First-principles data

When the (01-11) surface of CaBe2P2 [P-3m1] is calculated with r²SCAN, the surface energy per unit area is 0.53 J m⁻².